Simulation summary

| compound | case | method | minimum optical phonon frequency ω_min at the Γ point (imaginary modes negative) [cm⁻¹] |
|---|---|---|---|
| C16 Zr₂Fe | [100] axis strained uniaxially by +0.5% | DFT-r2SCAN | 77.83 |